DFT results

Al5As2Sb3 (R-3m, No. 166) (-3% biaxial strain in (11-20), no Poisson relaxation) was studied in DFT-PBEsol, where its density of states within about 0.2 eV of the Fermi level equals 0.389 states/eV per atom, its energy relative to the unstrained cell equals 21.62 meV/atom and its mean in-plane stress, positive in tension equals -5.922 GPa.